According to MS2, TiWRu2 in P4/mmm has a volume per atom of 14.3 Å3/atom.
At the r2SCAN meta-GGA level, CrNbF6 in I4/mmm (+3% biaxial strain in the (001) plane) shows a highest spin moment of any atom of 3.749 μB, an energy difference ΔE with respect to the unstrained lattice of 20.52 meV atom⁻¹ and a ⟨σ∥⟩ (tension positive) of 6.379 GPa.